According to HSE, the (010) surface of SrTaF$_7$ [P2$_1$/m] (14.4 Å film) has a calculated band gap of 7.6 eV.

At the r2SCAN+D4 level, a sheet of InSiTe3 [P-31m] (1 layer) shows an ionization energy of 5.5 eV.

According to PET-MAD-S 1.6 (machine-learned potential), NaAcPo2 [R-3m] has a shear modulus (Hill average) of 11.99 GPa, a Young's modulus (Hill average) of 30.34 GPa, an elastic constant C11 of 48.84 GPa, an elastic constant C12 of 16.11 GPa, an elastic constant C13 of 13.76 GPa and an elastic constant C33 of 22.96 GPa.

According to r2SCAN+SOC, the (10$\bar{1}$0) surface of Ba$_2$Cu$_6$P$_3$ [P$\bar{6}$2m] (6.7 Å film) has a calculated band gap of 0.0 eV.

According to GGA-PBEsol, the (110) surface of VPdAu [I4mm] (5.8 Å film) has a mean distance to the nearest neighbour of 2.585 Å, a distance between the film's outermost nuclei of 4.099 Å and a shortest distance between two atoms of 2.463 Å.

According to GGA-PBEsol, Zn substituting for Sn in pyrite-type stannic oxide [Pa$\bar{3}$] (1 in 16) has a substitution energy of 4.7 eV.

According to r2SCAN+rVV10, the (001) surface of MnFeB3 [Cmcm] (7.4 Å film) has a density of states within about 0.2 eV of the Fermi level of 0.366 states/eV per atom, a spin polarisation near the Fermi level of -41.15 % and a largest spin moment on one atom of 2.903 μB.

At the r2SCAN+D4 level, Ag$_2$AsSe$_3$ [Imm2] shows a volume of 25 Å³/atom.

At the HSE level, BaLaZn4 [P6/mmm] shows a formation energy of -0.3 eV/atom.

At the HSEsol level, the (100) surface of CdZn$_4$SeTe$_4$ [Imm2] (8.6 Å film) shows an electron affinity of 3.4 eV.

According to HSE, Ru substituting for Bi in SrBi2O6 [P-31m] (12.5% Ru) has a calculated widest gap near the Fermi level of 2.247 eV, a calculated gap between filled and empty levels of 2.247 eV, a net spin moment of the cell of 3 μB and a largest spin moment on one atom of 1.789 μB. When undoped SrBi2O6 (PbSb2O6 type, P-31m) is measured, the band gap is 1.93 eV.

According to GGA-PBEsol, the (010) surface of Nb2TiC3 [C2/m] (9.3 Å film) has a density of states within about 0.2 eV of the Fermi level of 0.424 states/eV per atom.